Within DFT (r2SCAN), Cu$_{2}$NiSr$_{3}$ in #63 is found to have a mean atomic volume of 30 Å3/atom.
Within DFT (r2SCAN), the (100) facet of Al$_{5}$La$_{3}$O$_{12}$ in #230 is found to have a surface energy per unit area of 1.4 J/m2.